{"compound": "ordered Hf0.5Zr0.5O2", "space_group": "Cmmm, No. 65", "system": "Re_Hf", "method": "DD-RSH-CAM", "remark": "spin-orbit coupling matters here, and is left out; less sure for a partly filled d or f shell", "ε(0/−1) − E_v [eV]": 5.24, "E_c − ε(0/−1) [eV]": 1.28, "ε(−1/−2) − E_v [eV]": 5.94, "E_c − ε(−1/−2) [eV]": 0.58}
{"compound": "ferroelectric orthorhombic HfO2", "system": "O_i, overall spin moment 0 μB when the defect charge is 0, 1 μB when it is -1", "method": "DD-r2SCAN", "remark": "one charge is never the lowest (negative U)", "ε(0/−1) − E_v [eV]": 3.16, "E_c − ε(0/−1) [eV]": 3.71}